Computed values

OsVTe3 (P2_1/m), (3 0 1) facet
functional: r2SCAN+rVV10
work function: 4.52 eV

UVC2 (R-3m), (10-14) facet
functional: r2SCAN meta-GGA
work function: 2.86 eV

CdI2-type GeTe2, (11-20) facet
functional: r2SCAN+rVV10
work function: 4.89 eV

CaRh2Ge2 (I4/mmm), (103) surface
functional: r2SCAN meta-GGA
work function: 4.07 eV

ZrCoCu (Cmcm), (0 1 1) facet, NSP calculation
functional: r2SCAN meta-GGA
work function: 3.84 eV

Ti5VC6 (C2/m), (1 3 1) facet
functional: r2SCAN meta-GGA
work function: 4.29 eV

Co5Ni4 (I4/mmm), (211) surface
functional: r2SCAN meta-GGA
work function: 4.46 eV

Pr2Co2I (P63/mmc), (0001) surface
functional: r2SCAN meta-GGA
work function: 3.67 eV